Calculated properties

[transition-state theory on r2SCAN+rVV10] amorphous HfO2 with 6.7 OH per nm², reaction O-[C8H11O2Si]* + HfCp(NMe2)3 → O-Hf(C5H5)(NMe2)2* + [C8H11O2Si]NMe2* (HfCp(NMe2)3 = (cyclopentadienyl)tris(dimethylamido)hafnium) at a full inhibitor layer of trimethoxy(phenyl)silane (bound by SiPh(OMe)3 + H* → SiC8H11O2* + CH4O; 2.5 per nm²), less one molecule per cell,, 1.19 nm² cell, gas at 10 Pa (remark: not checked against measurements; an unconfirmed saddle; one patch of a glass that a learned potential made; other bonds change too; the reference layer relaxed to a lower form; with estimated vibrations): log10 of the pre-exponential factor for the reaction from the adsorbed state in s⁻¹ at 250 °C = 10.7, log k (base 10, k in s⁻¹) for the surface reaction from the adsorbed state at 250 °C = -8.9
[transition-state theory on rev-vdW-DF2//r2SCAN+rVV10] clean W(110), reaction HfCp(OMe)3 → C8H13HfO3* + H* (by C-H scission; HfCp(OMe)3 = (cyclopentadienyl)trimethoxohafnium) at a full inhibitor layer of aniline (bound by aniline → C6H6N* + ½ H2; 2.7 per nm²), 1.48 nm² supercell, gas pressure 10 Pa (remark: not checked against measurements; assumes that the H is carried off; with estimated vibrations): log10 of net reaction events per site per second at 150 °C, disregarding competing reactions = -10.5, log10 of net reaction events per site per second at 250 °C, disregarding competing reactions = -10.0, log10 of net reaction events per site per second at 350 °C, disregarding competing reactions = -9.5
[transition-state theory on optB88-vdW//r2SCAN+rVV10] clean Cu(111), bis(ethylcyclopentadienyl)ruthenium adsorbed on a full inhibitor layer of butyltrihydroxysilane (bound by Si(nBu)(OH)3 → SiC4H11O3* + ½ H2; 5.4 per nm²), simulation cell cross-section 1.48 nm² (remark: not checked against measurements; the reference layer relaxed to a lower form; with estimated vibrations): decadic logarithm of the molecular desorption rate constant in s⁻¹ at 150 °C = 11.2, decadic logarithm of the molecular desorption rate constant in s⁻¹ at 250 °C = 12.6
[transition-state theory on ωB97M-V//r2SCAN+rVV10] Si(100)-(2×1), with one H on each dimer atom, carrying the product of Ru(dmbd)(CO)3 → Ru(dmbd)(CO)2* + CO, reaction Ru(dmbd)(CO)2* + H2 → Ru(dmbd)(CO)(H2)* + CO, 1.18 nm² supercell, gas pressure 10 Pa (remark: not checked against measurements; other bonds change too): log10 of net reaction events per site per second at 150 °C, disregarding competing reactions = -15.5, log10 of net reaction events per site per second at 250 °C, disregarding competing reactions = -11.5, log10 of net reaction events per site per second at 350 °C, disregarding competing reactions = -8.9, log10 of net reaction events per site per second at 450 °C, disregarding competing reactions = -7.0
[transition-state theory on r2SCAN+rVV10] OH-terminated amorphous SiO2 (4.1 OH nm⁻²), reaction O-H* + Mo(MeCp)(CO)2(NO) → O-Mo(CO)2(NO)* + MeCpH (Mo(MeCp)(CO)2(NO) = dicarbonyl(methylcyclopentadienyl)(nitrosyl)molybdenum) at a full inhibitor layer of acetic acid (bound by AcOH + OH* → C2H3O2* + H2O; 3.4 per nm²), 1.45 nm² supercell, gas pressure 10 Pa (remark: not checked against measurements; one patch of a glass that a learned potential made; the slab has a lower form; with estimated vibrations): log10 of the pre-exponential factor for the reaction from the adsorbed state in s⁻¹ at 250 °C = 12.8, log k (base 10, k in s⁻¹) for the surface reaction from the adsorbed state at 250 °C = -10.2
[transition-state theory on optB88-vdW//r2SCAN+rVV10] bare Co(0001), reaction C5H7O2* + H2 → Hacac + H* at a full inhibitor layer of acetylacetone (enol) (bound by Hacac → C5H7O2* + ½ H2; 2.7 per nm²), 1.47 nm² cell, gas at 10 Pa (remark: r2SCAN+rVV10 missed its lab check on layers' densities and losses; the loss may only thin the layer): log10 of net reaction events per site per second at 150 °C, disregarding competing reactions = -10.5, log10 of net reaction events per site per second at 250 °C, disregarding competing reactions = -7.9, log10 of net reaction events per site per second at 350 °C, disregarding competing reactions = -6.2, log10 of net reaction events per site per second at 450 °C, disregarding competing reactions = -5.0
[r2SCAN+rVV10] clean Mo(110), reaction ZnEt2 → C4H9Zn* + H* (by C-H scission; ZnEt2 = diethylzinc) at a full inhibitor layer of butanethiol (bound by BuSH → C4H9S* + ½ H2; 5.9 per nm²), less one molecule per cell,, simulation cell cross-section 1.54 nm² (remark: other bonds change too): TS bond length of the reacting C–H pair = 1.34 Å, TS bond length of the reacting H–Mo pair = 2.09 Å, TS bond length of the reacting C–Mo pair = 2.23 Å
[transition-state theory on optB88-vdW//r2SCAN+rVV10] bare cubic TaN(100), distorted, bis(dimethylamino)dimethylsilane adsorbed, simulation cell cross-section 1.54 nm² (remark: not checked against measurements; a structure isn't fully relaxed; its electronic state is in doubt; the ideal slab's distortion is peculiar to this cell): Arrhenius activation energy for molecular desorption (250 °C) = 2.13 eV, decadic logarithm of the molecular desorption rate constant in s⁻¹ at 150 °C = -3.3, decadic logarithm of the molecular desorption rate constant in s⁻¹ at 250 °C = 1.6, decadic logarithm of the molecular desorption rate constant in s⁻¹ at 350 °C = 4.9, decadic logarithm of the molecular desorption rate constant in s⁻¹ at 450 °C = 7.2
[transition-state theory on HSE06-D3(BJ)//r2SCAN+rVV10] a-MoO3 with 4.1 OH/nm² (Mo native oxide model), reaction O-H* + Ru(EtCp)(dmpd) → O-Ru(EtCp)* + Hdmpd (Ru(EtCp)(dmpd) = (2,4-dimethylpentadienyl)(ethylcyclopentadienyl)ruthenium), 1.46 nm² supercell, gas pressure 10 Pa (remark: r2SCAN+rVV10 missed its lab check on sticking probabilities; an electron probably moves on adsorption; an upper limit; from a constrained structure, not a true saddle; its electronic state is in doubt; one patch of a glass that a learned potential made; the adsorbed molecule is an ion; with estimated vibrations): log10 of net reaction events per site per second at 150 °C, disregarding competing reactions = -10.6, log10 of net reaction events per site per second at 250 °C, disregarding competing reactions = -6.3, log10 of net reaction events per site per second at 350 °C, disregarding competing reactions = -3.4, log10 of net reaction events per site per second at 450 °C, disregarding competing reactions = -1.9
[transition-state theory on optB88-vdW//r2SCAN+rVV10] clean Ru(0001), reaction Hf(MeCp)2Me2 → C14H19Hf* + H* (by C-H scission; Hf(MeCp)2Me2 = dimethylbis(methylcyclopentadienyl)hafnium) at a full inhibitor layer of butanethiol (bound by BuSH → C4H9S* + ½ H2; 5.7 per nm²), less one molecule per cell,, 1.57 nm² supercell, gas pressure 10 Pa (remark: not checked against measurements; assumes that the H is carried off; with estimated vibrations): log10 of net reaction events per site per second at 150 °C, disregarding competing reactions = -13.9, log10 of net reaction events per site per second at 250 °C, disregarding competing reactions = -11.9, log10 of net reaction events per site per second at 350 °C, disregarding competing reactions = -10.5
[HSE06-D3(BJ)//r2SCAN+rVV10] amorphous WO3 with 4.1 OH per nm² (a model of tungsten's native oxide), reaction C4H10O3P* + H2 → BuPO3H2 + H* at a full inhibitor layer of butylphosphonic acid (bound by BuPO3H2 + OH* → PC4H10O3* + H2O; 1.4 per nm²), 1.46 nm² cell (remark: r2SCAN+rVV10 missed its lab check on layers' densities and losses; one patch of a glass that a learned potential made; other bonds change too): reaction energy from the separated reactants to the separated products = 2.29 eV, product desorption energy = 1.35 eV
[HSE06-D3(BJ)//r2SCAN+rVV10] amorphous Al2O3 with 7.2 OH per nm², carrying the product of O-H* + RuCp2 → O-Ru(C5H5)* + CpH, reaction Ru(C5H5)* + H2 → RuH* + CpH, 1.11 nm² cell (remark: not checked against measurements; a bond of the adsorbed molecule is much longer than in the gas; a lower path may exist; one patch of a glass that a learned potential made; the slab has a lower form): activation barrier from the adsorbed state = 1.34 eV